With r2SCAN+U, we obtain for Gd2W4O15 (P21/c) a volume of 16.3 Å³/atom.

Calculations on the (110) TiHg surface (P4/mmm, No. 123) with r2SCAN yield a surface energy per unit area of 1.37 J/m^2.

Calculations on SbSiTe₃ (R-3, No. 148) with r2SCAN+rVV10 yield an E_form of -0.14 eV per atom.

With HSE06, we obtain for Li5ScCl8 (Cmmm) a calculated bandgap of 5.54 eV.

Calculations on Co₆Al₅Si (Cmmm, No. 65) with r2SCAN yield a shear elastic modulus of 129 GPa and a Young's modulus E of 317 GPa.

With r2SCAN, we obtain for the (001) Ti₂Ge surface (I4/mcm, No. 140) a WF of 4.37 eV.

Calculations on RbBiSe₂ (R-3m, No. 166) with r2SCAN+rVV10 yield an energy to release solid Se of 1.05 eV per Se atom.

With r2SCAN, we obtain for NiTaO₄ (I4₁md, No. 109) an E_form of -2.19 eV per atom.

Calculations on Sc₂OTe₂ (C2/m, No. 12) with r2SCAN yield a magnetic moment per atom of 0.00 μB per atom.

With r2SCAN, we obtain for Ba₃SrN₂F₂ (Cm, No. 8) a crystal density of 5.37 g/cm³, a formation energy with respect to competing phases of 3 meV atom⁻¹ and a cohesive energy of 4.39 eV per atom.

With r2SCAN, we obtain for CaBePH (P3m1, No. 156) a magnetic moment per atom of 0.00 μB per atom.

Calculations on Co at infinite dilution in BaNi₂Cu₃ (Cmcm, No. 63) with r2SCAN yield a solution energy of Co on the Ni site of 0.41 eV, an E_sol(Co_Ni) at the solubility limit of 0.47 eV and a volume change per Co atom substituting for Ni of 2.2 Å3.